DFT results

monoclinic PtPdTe2Se2 in Pc, point defect Pd_Te⁰ (next to 1 Pd, 2 Pt and 1 Se), 24-atom cell, chemical potentials of the pure elements; HSE (remark: doubtful: it includes the strain energy of another functional's geometry); E_form: -0.21 eV
Pd6Cu2Ge in P-62m, neutral O interstitial, 27-atom cell, from the pure elements; vdW-DF2 (remark: doubtful: it includes the strain energy of another functional's geometry); E_form: 0.77 eV
monoclinic BaSn5Te6 in C2/m, point defect v_Te⁰ (site 1 of 2), 36-atom cell, chemical potentials of the pure elements; GGA-PBEsol (remark: doubtful); E_form: 1.91 eV
Y6PAs5 in C2/m, neutral As vacancy (site 1 of 3), 36-atom cell, from the pure elements; HSE (remark: doubtful: it includes the strain energy of another functional's geometry); E_form: 3.52 eV
trigonal YSc3In2N6 in P-3m1, point defect v_N⁰ (next to 3 In and 3 Sc), 36-atom cell, chemical potentials of the pure elements; SCAN+rVV10 (remark: doubtful: it includes the strain energy of another functional's geometry); E_form: 2.82 eV
orthorhombic Ga3Al3As4Sb2 in Pmm2, point defect Al_i⁰, 24-atom cell, chemical potentials of the pure elements; PET-OMat-S (machine-learned potential); E_form: 2.14 eV
monoclinic ordered CdS0.75Se0.25 in Pm, point defect v_Cd⁰ (site 2 of 4), 32-atom cell, chemical potentials of the pure elements; SevenNet-0 (machine-learned potential); E_form: 3.24 eV
trigonal CaMgZn2Al2 in P-3m1, point defect v_Zn⁰, 36-atom cell, chemical potentials of the pure elements; GGA-PBEsol; E_form: 1.22 eV
triclinic CdZn7S6Se2 in P1, point defect v_Zn⁰ (site 7 of 7), 32-atom cell, chemical potentials of the pure elements; SevenNet-0 (machine-learned potential); E_form: 3.00 eV
rhombohedral NaICl2 in R-3m, point defect v_Cl⁰, 28-atom cell, chemical potentials of the pure elements; SCAN+rVV10 (remark: doubtful: it includes the strain energy of another functional's geometry); E_form: 1.85 eV
tetragonal Co5NiS8 in I-4m2, point defect Ni_S⁰ (next to 3 Co and 1 Ni), 28-atom cell, chemical potentials of the pure elements; SevenNet-0 (machine-learned potential); E_form: 1.99 eV
monoclinic In3Ga4AlAs8 in Cm, point defect In_i⁰, 32-atom cell, chemical potentials of the pure elements; HSE (remark: doubtful: it includes the strain energy of another functional's geometry); E_form: 3.53 eV
Ni3Au2CuSn6 in P-31m, neutral Ni-on-Au antisite, 36-atom cell, from the pure elements; r2SCAN+rVV10; E_form: 0.01 eV
rhombohedral Sn4Bi2P in R-3m, point defect Sn_i⁰, 28-atom cell, chemical potentials of the pure elements; PET-MAD-S 1.6 (machine-learned potential); E_form: 1.16 eV
Be2Hg2STe3 in Pmm2, neutral S vacancy, 32-atom cell, from the pure elements; HSE (remark: doubtful: it includes the strain energy of another functional's geometry); E_form: 1.56 eV
rhombohedral La2ZnVO6 in R-3, neutral antisite vanadium on the La sublattice, 30-atom cell, chemical potentials of the pure elements; r2SCAN+rVV10 (remark: doubtful: it includes the strain energy of another functional's geometry); E_form: 4.96 eV
WMo5Ir4Pt2 in Pmm2, neutral Mo vacancy (site 3 of 5), 48-atom cell, from the pure elements; HSE (remark: doubtful: it includes the strain energy of another functional's geometry); E_form: 4.00 eV
trigonal ZrCrGe in P31m, point defect Zr_Cr⁰, 27-atom cell, chemical potentials of the pure elements; HSE (remark: doubtful: it includes the strain energy of another functional's geometry); E_form: -0.31 eV
rhombohedral lead hafnate in R3m, point defect v_O⁰, 35-atom cell, chemical potentials of the pure elements; GGA-PBEsol; E_form: 5.15 eV
monoclinic CuBi3O6 in P2/m, point defect v_Cu⁰, 40-atom cell, chemical potentials of the pure elements; MS0 (remark: doubtful: it includes the strain energy of another functional's geometry); E_form: 3.14 eV
monoclinic AsOF in P2_1, point defect H_i⁰, 36-atom cell, chemical potentials of the pure elements; HSE06+D3(BJ) (remark: doubtful: it includes the strain energy of another functional's geometry); E_form: 1.04 eV
tetragonal LaPd5Al2 in I4/mmm, point defect v_La⁰, 32-atom cell, chemical potentials of the pure elements; MACE-MPA-0 (machine-learned potential); E_form: 3.63 eV
rhombohedral BeHg6Te7 in R3, point defect Cu_i⁰, 28-atom cell, chemical potentials of the pure elements; r2SCAN+SOC (remark: doubtful: it includes the strain energy of another functional's geometry); E_form: 1.21 eV
monoclinic PdAgF4 in P2_1/c, point defect Pd_i⁰, 24-atom cell, chemical potentials of the pure elements; HSE (remark: doubtful: it includes the strain energy of another functional's geometry); E_form: -0.02 eV